formula; symmetry; functional; remark; NbMoSe₃–NbMoS₃ mixing energy (P21/m endmembers as reference) [meV per atom]
Mo₂Nb₂Se₃S₃; Pm; LAK; doubtful: it includes the strain energy of another functional's geometry; 13.19